* Au$_4$Al in Cmmm: HSE06 hybrid DFT (remark: doubtful: it includes the strain energy of another functional's geometry) E$_f$ -0.18 eV/atom
* Fr$_4$ZnP$_2$ in R$\bar{3}$m, neutral phosphorus antisite on the zinc site (PZn), supercell size: 28 atoms: r2SCAN+D3(BJ) (remark: doubtful: the moment doesn't fit the electron count, so bands are partly filled on this k-mesh) total magnetic moment per cell 2.75 Bohr magnetons, highest spin magnetic moment among all atomic sites 0.486 Bohr magnetons
* CoCuSn$_2$(11$\bar{2}$0) slab in P$\bar{6}$m2, t$_{film}$ = 10.0 Å: GGA-PBEsol workfunction 4.60 eV
* Ti$_2$RuPt$_5$ in Pbam: HSE12s electronic density of states near the Fermi level (within about 0.4 eV) 0.414 states/eV per atom
* MgLaPd(10$\bar{1}$0) slab in P$\bar{6}$2m, t$_{film}$ = 6.6 Å: GGA-PBEsol γ$_{surf}$ 1.09 J m⁻²
* BaRh$_2$GeP, thin film exposing the (100) face, roughly 8 Å in thickness, outermost Rh sites occupied by Co: GGA-PBEsol nearest-neighbor distance averaged over all atoms 2.446 Å, thickness between the outermost atoms 7.353 Å, separation between a replacement atom and the closest atom in the rest of the thin film 2.143 Å
* Ti5Pd in Cmmm, W substituting for Ti (site 2 of 3), 1 in 20: GGA-PBEsol ΔE$_{sub}$ 0.26 eV
* Sn$_2$AsTe in R3m: PET-MAD-S 1.6 (machine-learned potential) lowest zone-center optical phonon frequency (negative if imaginary) 48.09 cm⁻¹
* Li4BaAs2 in R-3m, (11-20) surface, 11.1 Å film: r2SCAN meta-GGA γ$_{surf}$ 0.76 J m⁻²
* MgRh$_2$NiN in P4/mmm: SOGGA11 electronic density of states near the Fermi level (within about 0.4 eV) 0.780 states/eV per atom
* La$_5$FeAg$_2$ in Pbam: MS-PBEl (remark: doubtful: it includes the strain energy of another functional's geometry) E$_f$ -0.09 eV/atom
* NbMoSn$_4$ in I4/mcm, antimony atom occupying a tin lattice site (SbSn), 1 in every 16 substituted: GGA-PBEsol ΔE$_{sub}$ -0.12 eV